Simulation summary

Q: What does DFT (PBEsol) give for the band of the O-H stretch of weakly hydrogen-bonded OH bonded to Si (2 modes per cell) at the reacting site before the step O-Ru(C5H5)* + HCOOH → O-Ru(O2CH)* + CpH (earlier: RuCp2 binds at O-H and loses Cp as CpH) on α-cristobalite SiO2(101) with 4.9 single silanols per nm² (1.6 nm² cell)?
A: The mean length of the bonds involved in the stretch is 0.985 Å.